Calculated properties

* amorphous InGaZnO4 with an O vacancy, quenched at a rate of 3 K/ps, 168-atom sample no. 1: r²SCAN (remark: a learned potential made the glass; not checked against measurements) mean energy over all O sites, relative to the most stable form found (charge +2, each only locally relaxed) 1.61 eV, standard deviation of the energy over all O sites (charge +2, each only locally relaxed) 0.61 eV